Simulation summary

With SevenNet-0 (machine-learned potential), we obtain for ScInAlN3 (I4mm) a cell volume per atom of 11 Å^3/atom.
Calculations on PdPt$_4$ (R-3m) (-0.8% biaxial strain in the (0001) plane) with PBE yield an a-axis length of 2.774 angstrom, a unit cell dimension c of 34.69 angstrom, a mass per unit volume of 19.10 g/cm³, an avg. NN distance r$_{NN}$ of 2.774 angstrom, a min. Pd–1NN distance of 2.774 angstrom and a longest Pd–neighbour distance in the first coordination sphere of 2.796 angstrom.
With MACE-MPA-0 (machine-learned potential), we obtain for Al$_2$WB$_2$ (Imm2) a cell volume per atom of 12 Å^3/atom.
Calculations on In6GaPAs6 (R3m) with PET-OMat-S (machine-learned potential) yield a lowest Γ-point phonon frequency excluding acoustic modes (imaginary reported as negative) of 25.75 1/cm.